{"compound": "pristine Ta(110)", "system": "surface Ta atom (bonded to H and 10 Ta; level with the adsorbate-free surface's top heavy atom; one of 4 alike) beside reacted H2S (split into S (on Ta) and 2 × H (on Ta)), coverage 0.81 per nm²", "method": "r²SCAN ΔSCF on r²SCAN+rVV10 geometries", "remark": "other products may be lower", "BE(Ta 4f7/2) relative to the Fermi edge with single-line experimental calibration [eV]": 21.92, "Ta 4f7/2 BE shift from the substrate signal [eV]": 0.35, "initial-state contribution to the Ta 4f7/2 core-level shift relative to the substrate peak [eV]": 0.45, "core-hole screening contribution to the Ta 4f7/2 BE shift relative to the substrate signal [eV]": -0.10}